Calculated properties

formula, method, result
configuration 2 of the molybdenum Σ3(111) CSL boundary, r²SCAN, boundary energy 2.37 J/m²; excess volume 0.300 Å; specific resistance 0.9233 fΩ m²
"Ir grain boundary (Σ5, twist, (100))", PET-MAD (a learned potential), boundary energy 1.14 J/m²; excess volume 0.254 Å
a (11-21) grain boundary in Ru, "r2SCAN (on a learned potential's structure, coarse mesh)", boundary energy 1.01 J/m²
Rh Σ11(113) grain boundary, r²SCAN, boundary energy 0.501 J/m²; excess volume 0.121 Å; specific resistance 0.1914 fΩ m²
Σ17(410) copper boundary in its second atomic arrangement, PET-MAD (a learned potential), boundary energy 1.22 J/m²; excess volume 0.255 Å